Computed values

Q: What does GGA-PBE give for orthorhombic PtNiGeSi in #31?
A: The E_form is -0.48 eV atom⁻¹.

Task: estimate the SevenNet-l3i5 (machine-learned potential) result for a freestanding sheet of tetragonal Ta2Te in #129 (1 layer) (remark: doubtful: it includes the strain energy of another functional's geometry).
Answer: E_form -0.24 eV atom⁻¹

Q: What does GGA-PBE give for Sb4Se3Te3 in C2/m?
A: The E_form is -0.18 eV atom⁻¹.

Q: What does PET-OMAD-S (machine-learned potential) give for monoclinic In7N2P5 in #8?
A: The E_form is -0.06 eV atom⁻¹.

Q: What does GGA-PBE give for Ge3Si2C in Cm (remark: doubtful: it includes the strain energy of another functional's geometry)?
A: The E_form is 0.24 eV atom⁻¹.

Q: What does DFT-LDA give for rhombohedral SnSb2Te4 in #166?
A: The E_form is -0.16 eV atom⁻¹.
In the lab, SnSb2Te4 (R-3m) shows a formation enthalpy of -143.6 kJ/mol (298 K, EMF measurements).

Task: estimate the DFT-LDA result for rhombohedral ordered In0.5Ga0.5Se in #160 (remark: doubtful: it includes the strain energy of another functional's geometry).
Answer: E_form -0.49 eV atom⁻¹

Q: What does PET-OMAD-S (machine-learned potential) give for monoclinic HfTaSSe3 in #8 (remark: doubtful: it includes the strain energy of another functional's geometry)?
A: The E_form is -1.12 eV atom⁻¹.

Task: estimate the PET-OMAD-S (machine-learned potential) result for orthorhombic HfPdSi in #62.
Answer: E_form -1.02 eV atom⁻¹

Q: What does GGA-PBEsol give for a freestanding sheet of ordered HfSnSe1.5S0.5Te2?
A: The E_form is -0.59 eV atom⁻¹.

Task: estimate the SevenNet-l3i5 (machine-learned potential) result for a sheet of TaW3S8.
Answer: E_form -0.89 eV atom⁻¹

Task: estimate the MACE-MPA-0 (machine-learned potential) result for monoclinic ordered In0.5Ga0.5Se0.5Te0.5 in #5.
Answer: E_form -0.37 eV atom⁻¹